Calculated properties

CaIr2As2 (P3221)
functional: r2SCAN
⟨q_Bader⟩(Ca): 1.48 e
⟨q_Bader⟩(Ir): -0.62 e
⟨q_Bader⟩(As): -0.12 e

IrPd7Pt4 (P-3m1)
functional: r2SCAN
⟨q_Bader⟩(Ir): -0.02 e
⟨q_Bader⟩(Pd): 0.07 e
⟨q_Bader⟩(Pt): -0.11 e

Na8As2Po (#71)
functional: r2SCAN+rVV10
⟨q_Bader⟩(Na): 0.78 e
⟨q_Bader⟩(As): -2.28 e
⟨q_Bader⟩(Po): -1.71 e

CsAuPSeS2 (#12)
functional: r2SCAN+rVV10
⟨q_Bader⟩(Cs): 0.82 e
⟨q_Bader⟩(Au): 0.10 e
⟨q_Bader⟩(P): 0.85 e
⟨q_Bader⟩(Se): -0.51 e
⟨q_Bader⟩(S): -0.63 e

Ba4HgI5 (#71)
functional: r2SCAN+rVV10
⟨q_Bader⟩(Ba): 1.40 e
⟨q_Bader⟩(Hg): -1.63 e
⟨q_Bader⟩(I): -0.79 e

Rb2GeSe3 (#2)
functional: r2SCAN+rVV10
⟨q_Bader⟩(Rb): 0.82 e
⟨q_Bader⟩(Ge): 1.04 e
⟨q_Bader⟩(Se): -0.89 e

Sr4AuIn (C2/c)
functional: r2SCAN
⟨q_Bader⟩(Sr): 1.16 e
⟨q_Bader⟩(Au): -2.00 e
⟨q_Bader⟩(In): -2.62 e

Nb5S4 (#87)
functional: r2SCAN
⟨q_Bader⟩(Nb): 0.97 e
⟨q_Bader⟩(S): -1.22 e